DFT results

crystal, symmetry, system, theory, remark, result
AlNiTi2, "I4/mmm, #139", "(100) face, 10.3 Å slab", MEAM (force field), -, surface energy 2.10 J/m2
V2HfSr3O9, "P-3m1, #164", "neutral Vac_Sr center (site 1 of 2), periodic cell with 30 atoms", DFT (r2SCAN), -, density of states within about 0.4 eV of the Fermi level 0.184 states/eV per atom; spin polarisation near the Fermi level 85.64 %; net spin moment of the cell 2 μB; largest spin moment on one atom 0.602 μB
BaSnO3, R-3, "neutral Ba vacancy, 40-atom cell", DFT (PBEsol), -, net spin moment of the cell 2 μB; largest spin moment on one atom 0.108 μB
CdZnBaCs2S4, "Cm, #8", -, PET-OMat-S (machine-learned potential), -, volume 32.5 Å³/atom
chalcopyrite cadmium silicon diarsenide, -, "Mo_Cd center, doped with 25% molybdenum", DD-PBE0, -, calculated gap between filled and empty levels 0.000 eV
Cu2AgY5, "I4/mcm, #140", "neutral C_i center, periodic cell with 32 atoms", DFT (LDA), -, density of states within about 0.4 eV of the Fermi level 1.146 states/eV per atom
NiRb2Cl5, "I4mm, #107", "(100) face, 17.6 Å slab", DFT (PBEsol), -, ionization energy 6.24 eV
perovskite lanthanum yttriate, -, "(100) face, 12.1 Å slab", HISS, -, calculated smallest direct gap 5.048 eV
BiScO3, "Pnma, #62", "(100) face, 5.8 Å slab", DFT (r2SCAN), -, surface energy 0.88 J/m2
InRu4Sc5, "P4/mmm, #123", "(110) face, 6.8 Å slab", DFT (r2SCAN), -, calculated band gap 0.00 eV
silver sesquioxide (Ag2O3), "Fdd2, #43", "(110) face, 12.1 Å slab", DFT (PBEsol), -, surface energy 1.46 J/m2
Sc6PTe3Se2, "C2/m, #12", "Y_Sc center (site 2 of 2), on 1 of 18 sublattice sites", PET-OMat-S (machine-learned potential), -, substitution energy -0.26 eV
Mn2V6Zr, "C2/m, #12", -, DFT (PBEsol), -, calculated band gap 0.00 eV
Sn5Si, "Cmc2_1, #36", -, DFT (PBEsol), -, density 4.959 g/cm³; mean distance to the nearest neighbour 2.682 Å; lattice constant a 4.479 Å; lattice constant b 12.49 Å; lattice constant c 14.88 Å; mean distance from Si to its 4 nearest neighbours 2.640 Å
CuAu8Ge2, "C2/m, #12", "(010) face, 10.6 Å slab", hybrid DFT (HSE06), doubtful: it includes the strain energy of another functional's geometry, surface energy 0.81 J/m2
HfAuCuIn, F-43m, "(110) surface, 4.6 Å film", hybrid DFT (HSE06), -, calculated band gap 0.00 eV